DFT results

At the r2SCAN+rVV10 level, the band of the O-H stretch of hydrogen-bonded OH bonded to Si (one mode per cell) at the reacting site after the step O-H* + SiMe3Cl → O-SiMe2Cl* + CH4 on a-SiO2 terminated by OH at an areal density of 4.1 nm⁻² (slab model with a cell area of 1.5 nm²) (remark: such values missed their lab check in r2SCAN+rVV10; one small patch, and a learned potential made the glass; the product may have lower forms; rough for a hydrogen-bonded group) shows a band position with Morse anharmonic correction of 3358 1/cm. According to r2SCAN+rVV10, the band of the antisymmetric N-H stretch of hydrogen-bonded NH2 bonded to Si (one mode per cell) at the reacting site after the step N-H* + SiMe3(NMe2) → N-SiMe3* + HNMe2 on (10-10) face of beta-Si3N4 carrying 4.5 NH2 sites and 4.5 NH sites per nm² (slab model with a cell area of 1.3 nm²) (remark: such values missed their lab check in r2SCAN+rVV10; the product may have lower forms; rough for a hydrogen-bonded group) has a band position with Morse anharmonic correction of 3396 1/cm.